Computed values

With r2SCAN+rVV10, we obtain for C16H15AgN4O3S (P-1) an average volume per atom of 10.5 Å^3/atom. With r²SCAN, we obtain for ScPt2Au (#119) an average QTAIM atomic volume of Sc of 9.5 Å3, an average QTAIM atomic volume of Pt of 19.1 Å3 and an average QTAIM atomic volume of Au of 18.4 Å3.